Calculated properties

Ti2SnC MAX phase (space group P63/mmc) | phonons alone in PBEsol, at 300 K | electron MFP at 300 K: 10.7 nm
LiLa2NbO6 (space group #14) | an optimally tuned hybrid (PBE-based) | tuned short-range Fock exchange fraction α: 22.2 % | spread of the Wannier function used for tuning: 1.45 Å²
CeRuC2 (space group #63) | PBEsol, at 300 K with vibrations | mean atomic volume at T = 300 K from the PBEsol functional with lattice vibrations: 13.13 Å³ per atom
Cs2TlAlF6 (space group #225) | DFT-HSE06 | theoretical min. direct gap: 7.02 eV